{"formula": "Au12Zn3Al", "sg": "P4/mmm", "xc": "r2SCAN meta-GGA", "⟨q_Bader⟩(Au) [e]": -0.31, "⟨q_Bader⟩(Zn) [e]": 0.69, "⟨q_Bader⟩(Al) [e]": 1.68}